DFT results

When cubic LaAlO3 (Pm-3m) is calculated with GGA-PBE, the calculated minimum direct energy gap is 3.627 eV. In experiments on LaAlO3 (perovskite, R-3c), the band gap is 5.6 eV.

When a two-dimensional crystal of CdF2 is calculated with HSE06, the calculated minimum direct energy gap is 5.992 eV.

We ran HSE06@PBE on ZrMoO5 (Pm) and found that its calculated minimum direct energy gap is 2.883 eV.

When LiNO3 (R-3c) (-0.5% [11-20] uniaxial strain) is calculated with PBE0@PBE, the calculated minimum direct energy gap is 6.394 eV.

When antifluorite Rb2S (under 1 GPa) is calculated with GW (G₀W₀@PBE), the calculated minimum direct energy gap is 4.278 eV.

We ran LDA on Zn3TeO6 (R3) and found that its calculated minimum direct energy gap is 1.243 eV.

We ran B3LYP on BePb4SSe4 (I4mm) and found that its calculated minimum direct energy gap is 1.688 eV.

When a two-dimensional crystal of GeAsSe is calculated with HSE06@PBE, the calculated minimum direct energy gap is 2.551 eV.